First-principles data

Crystal & Case & Functional & Mean transverse normal strain [%] \\
\hline
MoSi2-type Ti$_2$Pd & +1.5% axial strain in the [001] direction & r²SCAN & -0.579 \\